According to HSE06-D3(BJ)//r2SCAN+rVV10 with a CCSD(T) cluster correction, the reaction O-H* + O-Sn(OMe)3* → (O)2Sn(OMe)2* + MeOH (later ligand exchange; following O-H* + Sn(OMe)4 → O-Sn(OMe)3* + MeOH; the grafted Sn is bonded to one O and one OH of the surface) on amorphous SiO2 with 4.1 OH per nm² (1.45 nm² cell) (remark: not checked against measurements; one patch of a glass that a learned potential made) has a reaction energy (to the separated products) of 0.72 eV, a reaction energy (to the adsorbed products, before desorption) of -0.07 eV and a desorption energy of the gaseous product of 0.79 eV.